formula, symmetry, system, functional, remark, result, experimental value
orthorhombic Hf7ZrC4N4, Fmm2, "neutral hafnium vacancy defect (site 4 of 5), 32 atoms per supercell", DFT-PBE, -, N(E) within ~0.4 eV of E_F 0.155 states/eV per atom, -
HfTi3N4, P4/mmm, "C substituting for N (next to 6 Ti), 12.5% C", DFT-r2SCAN, -, N(E) within ~0.4 eV of E_F 0.371 states/eV per atom, -
hexagonal La2Pd4Zn3Ge3, P6/mmm, -, DFT-PBEsol, -, N(E) within ~0.4 eV of E_F 0.429 states/eV per atom, -
rhombohedral Hf2Ti3CN4, R-3m, -, DFT-PBEsol, -, N(E) within ~0.4 eV of E_F 0.362 states/eV per atom, -
GeC3Si6, Cm, "neutral Si vacancy (site 5 of 6), 30-atom cell", DFT-PBEsol, -, N(E) within ~0.4 eV of E_F 0.146 states/eV per atom, -
hexagonal BiVSe4, P-6m2, "bismuth-site tin, sublattice concentration 1/4", PBE+D3(BJ), -, N(E) within ~0.4 eV of E_F 0.594 states/eV per atom; spin polarisation near the Fermi level -6.26 %; total spin moment per cell 3.87 μ_B; largest on-site spin moment 0.997 μ_B, -
hexagonal ZrSSe, P63mc, "neutral selenium-on-zirconium antisite, 24 atoms per supercell", r2SCAN+rVV10, -, N(E) within ~0.4 eV of E_F 0.137 states/eV per atom, -
rhombohedral Ta2Nb3C5, R-3m, "tantalum-site tungsten, sublattice concentration 1/8", DFT-PBE, -, N(E) within ~0.4 eV of E_F 0.355 states/eV per atom, -
tetragonal Ti4NiAl11, P4mm, -, DFT-r2SCAN, -, N(E) within ~0.4 eV of E_F 0.428 states/eV per atom; spin polarisation near the Fermi level -3.69 %; largest on-site spin moment 0.653 μ_B, -
tetragonal LiFeP, P4/nmm, "neutral oxygen interstitial, 24 atoms per supercell", PBE+U, "doubtful: the average over energy may be far from the value at the Fermi level itself, and can even change the other way", N(E) within ~0.4 eV of E_F 0.316 states/eV per atom, -
GeSi3C3Sn, P3m1, -, GFN1-xTB (tight binding), -, N(E) within ~0.4 eV of E_F 0.064 states/eV per atom, -
cubic Ag (silver), Fm-3m, -, DFT-r2SCAN, -, N(E) within ~0.4 eV of E_F 0.272 states/eV per atom; Voigt–Reuss–Hill shear modulus 30.27 GPa; isotropic Young's modulus in the Voigt–Reuss–Hill (VRH) scheme 82.76 GPa; elastic stiffness coefficient c11 125.5 GPa; elastic stiffness coefficient c12 92.99 GPa; elastic stiffness coefficient c44 45.80 GPa, "shear modulus = 29 GPa (fcc), Young's modulus = 76 GPa (fcc, 293 K), C11 = 124 GPa (fcc, 298 K), C12 = 90 GPa (fcc, single crystal), C44 = 45.4 GPa (fcc, single crystal, 298 K, adiabatic)"
trigonal TiMo3CN3, P3m1, "carbon-site fluorine (next to 3 Mo and 3 Ti), x_F = 16.7%", DFT-r2SCAN, -, N(E) within ~0.4 eV of E_F 0.424 states/eV per atom, -
hexagonal TaNb4VN6, P-6, -, DFT (LDA), -, N(E) within ~0.4 eV of E_F 0.215 states/eV per atom; mixing energy relative to Ta5VN6 and Nb5VN6 in the P-6 structure 1.006 meV/atom, -
tetragonal Ru4Pb4O13, I-4m2, "neutral oxygen vacancy defect (site 1 of 3), 42 atoms per supercell", DFT-PBE, -, N(E) within ~0.4 eV of E_F 0.558 states/eV per atom, -
orthorhombic TaNb2MoAl12, Pmmm, -, rev-vdW-DF2, -, N(E) within ~0.4 eV of E_F 0.257 states/eV per atom, -
tetragonal Si2GeC, P-4m2, -, vdW-DF-cx, -, N(E) within ~0.4 eV of E_F 0.186 states/eV per atom, -
hexagonal TiAl (titanium aluminide), P-6m2, -, WC, -, N(E) within ~0.4 eV of E_F 1.089 states/eV per atom, -
rhombohedral Fe2O3 (ferric oxide), R-3c, "neutral lithium interstitial, 40 atoms per supercell", rSCAN, -, N(E) within ~0.4 eV of E_F 0.684 states/eV per atom; spin polarisation near the Fermi level -14.12 %; total spin moment per cell 55.13 μ_B; largest on-site spin moment 3.471 μ_B, -
HfWCGe, R3m, -, DFT-r2SCAN, -, N(E) within ~0.4 eV of E_F 0.325 states/eV per atom, -
InCu3O2, R-3m, "N substituting for O, 1 in 8", DFT-PBEsol, doubtful, N(E) within ~0.4 eV of E_F 0.158 states/eV per atom, -
WTaO4, P-421m, "N substituting for O (next to 2 Ta and 1 W), 1 in 16", DFT-r2SCAN, -, N(E) within ~0.4 eV of E_F 0.337 states/eV per atom, -
HfWC2, P-6m2, -, DFT-r2SCAN, -, N(E) within ~0.4 eV of E_F 0.517 states/eV per atom, -
hexagonal MoTaS2Se2, P-6m2, -, DFT (LDA), doubtful, N(E) within ~0.4 eV of E_F 0.396 states/eV per atom, -